{"compound": "baddeleyite (ZrO₂)", "system": "Ti_Zr–N_O pair, charge 0, spin 1/2, on the O site with 3 Zr at a mean 2.09 Å, about C1 symmetry, nucleus: Zr with 6 O at 2.05 to 2.25 Å and 1 N at 2.18 Å, 2.18 Å from the atom with the most spin", "method": "HSE06", "remark": "this charge is never the stable one", "N↑ − N↓ in the atom's Voronoi cell [electrons]": 0.003, "site-projected net spin of s character (PAW sphere) [electrons]": -0.002, "d-projected spin magnetization within the atom's PAW sphere [electrons]": -0.003, "f-projected spin magnetization within the atom's PAW sphere [electrons]": 0.001}
{"compound": "baddeleyite-type HfO₂", "system": "La_Hf–F_O pair, charge +1, spin 1/2, on the O site with 3 Hf at a mean 2.08 Å, about C1 symmetry, nucleus: Hf with 7 O at 2.01 to 2.32 Å, 2.11 Å from the atom with the most spin", "method": "DD-PBE0 on HSE06 geometries", "N↑ − N↓ in the atom's Voronoi cell [electrons]": -0.013}
{"compound": "β-SiC", "system": "Vac_C–P_Si pair, 3C polytype, charge +2, spin 1/2, about C3v symmetry, nucleus: C with 4 Si at 1.84 to 1.91 Å, 4.87 Å from the atom with the most spin, mean of 3 alike", "method": "r2SCAN on HSE06 geometries", "N↑ − N↓ in the atom's Voronoi cell [electrons]": 0.032}
{"compound": "β-Si₃N₄", "system": "Ag_Si, charge +1, spin 2, about Cs symmetry, nucleus: Si with 4 N at 1.71 to 1.76 Å, 1.76 Å from the atom with the most spin, the lower in axial coupling's size of 2 such", "method": "r2SCAN on HSE06 geometries", "remark": "the ground state is unsure", "N↑ − N↓ in the atom's Voronoi cell [electrons]": 0.002}
{"compound": "wurtzite AlN", "space_group": "No. 186", "system": "Ti_Al, charge -1, spin 1, about C3v symmetry, nucleus: Al with 4 N at 1.85 to 1.92 Å, 2.93 Å from the atom with the most spin, mean of 3 alike", "method": "DD-PBE0 on HSE06 geometries", "N↑ − N↓ in the atom's Voronoi cell [electrons]": 0.020}
{"compound": "diamond cubic Si", "system": "Te_Si–C_Si pair, charge +1, spin 1/2, about C3v symmetry, nucleus: Te with 3 Si at 2.58 Å, part of the defect, 2.97 Å from the atom with the most spin", "method": "PBEsol on HSE06 geometries", "remark": "sensitive to the k-mesh", "N↑ − N↓ in the atom's Voronoi cell [electrons]": 0.022}
{"compound": "α-quartz SiO₂", "space_group": "No. 154", "system": "Naᵢ–Zr_Si pair, charge 0, spin 1/2, about C1 symmetry, nucleus: Zr with 4 O at 1.97 to 2.06 Å, part of the defect and with the most spin", "method": "r2SCAN on HSE06 geometries", "remark": "this charge is never the stable one", "N↑ − N↓ in the atom's Voronoi cell [electrons]": 0.650}
{"compound": "β-Ga₂O₃", "space_group": "No. 12", "system": "Re_Ga, charge +1, spin 3/2, on the Ga site with 6 O at a mean 2.00 Å, about Cs symmetry, nucleus: Re with 6 O at 2.00 to 2.06 Å, part of the defect and with the most spin", "method": "HSE06", "N↑ − N↓ in the atom's Voronoi cell [electrons]": 2.314, "site-projected net spin of s character (PAW sphere) [electrons]": 0.026, "PAW-sphere p spin population of the atom [electrons]": 0.021, "d-projected spin magnetization within the atom's PAW sphere [electrons]": 2.371}
{"compound": "bixbyite In₂O₃", "system": "Fᵢ–Zn_In pair, charge -1, spin 1/2, on the In site with 6 O at a mean 2.18 Å, about C1 symmetry, nucleus: O with 3 In at 2.11 to 2.17 Å and 1 Zn at 2.28 Å, 2.63 Å from the atom with the most spin", "method": "r2SCAN on HSE06 geometries", "N↑ − N↓ in the atom's Voronoi cell [electrons]": 0.103}
{"compound": "zinc blende GaAs", "space_group": "No. 216", "system": "Pd_Ga, charge 0, spin 3/2, about Td symmetry, nucleus: Ga with 4 As at 2.45 Å, 8.01 Å from the atom with the most spin, mean of 12 alike", "method": "DD-PBE0 on HSE06 geometries", "remark": "the ground state is unsure", "N↑ − N↓ in the atom's Voronoi cell [electrons]": 0.007}
{"compound": "ordered Hf₀.₅Zr₀.₅O₂", "space_group": "No. 7", "system": "W_Hf–Al_Zr pair, polar orthorhombic phase, Hf and Zr in alternate (001) planes, charge -3, spin 1, about C1 symmetry, nucleus: O with 1 Hf at 2.03 Å, 1 Zr at 2.08 Å and 1 W at 2.10 Å, 2.1 Å from the atom with the most spin", "method": "r2SCAN on HSE06 geometries", "N↑ − N↓ in the atom's Voronoi cell [electrons]": 0.074}
{"compound": "wurtzite GaN", "system": "Mn_Ga–F_N pair, charge +1, spin 5/2, about Cs symmetry, nucleus: Mn with 3 N at 2.02 to 2.03 Å and 1 F at 2.29 Å, part of the defect and with the most spin", "method": "r2SCAN on HSE06 geometries", "N↑ − N↓ in the atom's Voronoi cell [electrons]": 4.508}
{"compound": "hexagonal La₂O₃", "system": "Sr_La–N_O pair, charge +3, spin 1/2, on the O site with 4 La at a mean 2.39 Å, about C1 symmetry, nucleus: La with 7 O at 2.34 to 2.78 Å, 3.78 Å from the atom with the most spin, mean of 2 alike", "method": "r2SCAN on HSE06 geometries", "N↑ − N↓ in the atom's Voronoi cell [electrons]": 0.005}
{"compound": "diamond (C)", "system": "Pt_C, charge -1, spin 3/2, about Td symmetry, nucleus: C with 4 C at 1.54 Å, 4.62 Å from the atom with the most spin, mean of 4 alike", "method": "r2SCAN on HSE06 geometries", "N↑ − N↓ in the atom's Voronoi cell [electrons]": 0.003}
{"compound": "zinc-blende GaP", "space_group": "F-43m", "system": "S on P's site next to a vacancy of Ga, charge -1, spin 1/2, about Cs symmetry, nucleus: Ga with 4 P at 2.33 to 2.38 Å, 2.33 Å from the atom with the most spin, mean of 2 alike", "method": "PBEsol on HSE06 geometries", "N↑ − N↓ in the atom's Voronoi cell [electrons]": 0.008}
{"compound": "sapphire (Al₂O₃)", "system": "Hf_Al–C_O pair, charge 0, spin 1/2, about C1 symmetry, nucleus: O with 4 Al at 1.87 to 1.94 Å, 2.83 Å from the atom with the most spin", "method": "r2SCAN on HSE06 geometries", "N↑ − N↓ in the atom's Voronoi cell [electrons]": 0.012}
{"compound": "zinc blende InP", "space_group": "No. 216", "system": "P_In–C_P pair, charge 0, spin 1/2, about Cs symmetry, nucleus: In with 4 P at 2.56 to 2.58 Å, 2.58 Å from the atom with the most spin", "method": "PBEsol on HSE06 geometries", "N↑ − N↓ in the atom's Voronoi cell [electrons]": 0.036}
{"compound": "diamond-cubic Ge", "system": "Au_Ge, at the measured lattice, charge 0, spin 1/2, about Cs symmetry, nucleus: Ge with 3 Ge at 2.43 to 2.48 Å and 1 Au at 2.48 Å, with the most spin, mean of 2 alike", "method": "r2SCAN on HSE06 geometries", "remark": "sensitive to the k-mesh", "N↑ − N↓ in the atom's Voronoi cell [electrons]": 0.140}
{"compound": "zinc blende Si₀.₅Ge₀.₅", "space_group": "No. 216", "system": "Hᵢ–Sn_Ge pair, an ordered alloy, charge 0, spin 1/2, about C3v symmetry, nucleus: Si with 4 Ge at 2.40 to 2.41 Å and 1 H at 2.53 Å, 5.93 Å from the atom with the most spin, mean of 3 alike", "method": "DD-PBE0 on HSE06 geometries", "remark": "this charge is never the stable one; sensitive to the k-mesh", "N↑ − N↓ in the atom's Voronoi cell [electrons]": 0.022}
{"compound": "ZrSiO4", "space_group": "I41/amd", "system": "vacancy of O next to a vacancy of O, charge -3, spin 1/2, about C1 symmetry, nucleus: Zr with 6 O at 2.13 to 2.72 Å and 1 Zr at 3.09 Å, 3.09 Å from the atom with the most spin", "method": "HSE06", "N↑ − N↓ in the atom's Voronoi cell [electrons]": 0.197, "site-projected net spin of s character (PAW sphere) [electrons]": 0.020, "PAW-sphere p spin population of the atom [electrons]": 0.004, "d-projected spin magnetization within the atom's PAW sphere [electrons]": 0.110, "f-projected spin magnetization within the atom's PAW sphere [electrons]": 0.001}
{"compound": "cubic Y₂O₃", "system": "Zr_Y, charge 0, spin 1/2, on the Y site with 6 O at a mean 2.28 Å, about C3 symmetry, nucleus: Zr with 6 O at 2.17 to 2.25 Å, part of the defect and with the most spin", "method": "PBEsol on HSE06 geometries", "N↑ − N↓ in the atom's Voronoi cell [electrons]": 0.387}
{"compound": "rutile (TiO₂)", "system": "Os_Ti, charge +1, spin 3/2, about D2h symmetry, nucleus: Ti with 6 O at 1.91 to 2.01 Å, 3.6 Å from the atom with the most spin, mean of 4 alike", "method": "r2SCAN on HSE06 geometries", "N↑ − N↓ in the atom's Voronoi cell [electrons]": 0.015}
{"compound": "HfSiO₄", "space_group": "No. 141", "system": "P_Si–P_Si pair, charge -1, spin 1/2, about C1 symmetry, nucleus: Hf with 8 O at 2.11 to 2.34 Å, 3.78 Å from the atom with the most spin", "method": "r2SCAN on HSE06 geometries", "remark": "this charge is never the stable one", "N↑ − N↓ in the atom's Voronoi cell [electrons]": 0.022}